1. LiHCl₂ (space group Pnnm, #58): optB86b-vdW net spin moment 0.00 μB/atom
2. CaLa₂Cu₂O₆ (space group I4/mmm, #139): r²SCAN mass per unit volume 6.40 g/cm³, E_hull (compound itself excluded from the hull) 8 meV/atom, cohesion energy 5.71 eV/atom